First-principles data

We ran r2SCAN+rVV10 on one NH<sub>3</sub> molecule on free-standing monolayer h-BN, 13-atom hole (three rings about one B), 9 rim atoms each with one H (in its physisorption well) and found that its center-of-mass distance from the midplane of the sheet is 1.73 Å, its lateral offset d<sub>∥</sub> of the centre of mass relative to the defect centre is 0.87 Å, its angle between the line from the molecule's N to the mean of its H and the normal that points away from the sheet is 15 degrees, its sum of the net atomic Bader charges in the molecule is 0.01 e, its minimum distance between N of the molecule and H of the sheet is 2.49 Å and its shortest H(molecule)–H(sheet) distance is 2.44 Å.